Calculated properties

| compound | system | method | shortest distance from Ca to a coordinated carboxyl O atom [Å] | longest bonded Ca–O(carboxy) distance [Å] | Ca–ligand alcohol OH bond length [Å] | shortest Ca–O(aqua) bond length [Å] | longest Ca–water bond distance [Å] | calcium–hydroxide bond length [Å] |
|---|---|---|---|---|---|---|---|---|
| aqueous [Ca(C6H5O7)(OH)(H2O)3]²⁻ | distorted capped trigonal prismatic, singlet, ligand bound by 1 alcohol OH and 2 carboxyl O, protonated at coordinated alcohol O; ligand, in any protonation state: citrate | B3LYP-D4/C-PCM with no outer waters | 2.342 | 2.359 | 2.357 | 2.403 | 2.538 | 2.411 |